{"formula": "perovskite SrBiO3", "xc": "GW (G0W0@r2SCAN)", "computed electronic band gap [eV]": 1.30}
{"formula": "K2CaBr4", "sg": "#55", "case": "element: Br, temperature: 600, vacancies: 2", "xc": "PET-MAD, by classical dynamics", "log₁₀ D*(Br) (value or upper bound, 600 K, 2% Br vacancies, uMLIP MD) [cm²/s]": -7.57, "log σ_ion (or upper bound) for Br from uMLIP MD at T = 600 K and 2% Br-site vacancy concentration [S/cm]": -2.91, "activation energy of bromine self-diffusion with 2% vacancies on the bromine sublattice from molecular dynamics with a universal machine-learning interatomic potential [eV]": 0.43}
{"formula": "lithium barium phosphate", "sg": "#173", "xc": "r²SCAN", "average volume per atom [Å³ per atom]": 14.1}
{"formula": "CsCl-type ScCd", "xc": "r²SCAN", "G [GPa]": 37, "modulus of elasticity [GPa]": 96}
{"formula": "HfTiZnN", "sg": "#63", "case": "double counting: fixed, bands: r2scan, kelvin: 600", "xc": "r2SCAN+DMFT at 600 K with a fixed double counting, paramagnetic", "DMFT gap in the paramagnetic phase [eV]": 0.0, "ratio of the DMFT effective mass to the band mass": 1.14, "DMFT Sommerfeld coefficient Cel/T per formula unit [mJ/(mol K²)]": 4.9, "largest persistent on-site moment along one axis in the paramagnetic DMFT solution [μ_B]": 0.13, "largest DMFT instantaneous on-site magnetic moment (z component) [μ_B]": 1.61}
{"formula": "BaBOF3", "sg": "#14", "xc": "diffusion Monte Carlo on cohesion (with LDA's fixed nodes, against r2SCAN)", "DMC correction to the cohesive energy [eV/atom]": -0.09}
{"formula": "Sr3Si4P6", "sg": "#11", "xc": "r²SCAN", "heat of formation [eV/atom]": -0.78}
{"formula": "Ti3Ir3Al2", "sg": "#160", "xc": "GGA-PBEsol", "computed electronic band gap [eV]": 0.00}